{"compound": "MgZnSnSe4", "space_group": "I-4", "method": "r2SCAN+rVV10 shifted to the HSE06 gap", "refractive index at 589 nm (across c)": 2.75, "refractive index at 589 nm (along c)": 2.83}
{"compound": "Ti6GaAs2", "space_group": "P-62m", "method": "r2SCAN", "resistivity times mean free path along worst axis [×10⁻¹⁶ Ω m²]": 59.2}
{"compound": "Mg5Te4Se", "space_group": "P3m1", "method": "r2SCAN+rVV10 shifted to the HSE06 gap", "refractive index at long wavelengths": 2.24, "electronic permittivity": 5.03, "refractive index at 589 nm": 2.37, "birefringence at long wavelengths": 0.024, "birefringence at 589 nm": 0.034, "onset of direct absorption at 1 per μm [eV]": 3.04}
{"compound": "VCoIrZn", "space_group": "F-43m", "system": "193Ir Mössbauer spectrum", "method": "r2SCAN", "isomer shift against Ir metal (Ir) [mm/s]": 1.07}